Crystal & Symmetry & Theory & Average volume per atom [Å³/atom] \\
\hline
Ga$_2$AlBSb$_4$ & I-42m & PET-OMAD-S (machine-learned potential) & 26 \\
CuHg$_2$InTeS$_3$ & P1 & r2SCAN+SOC & 25 \\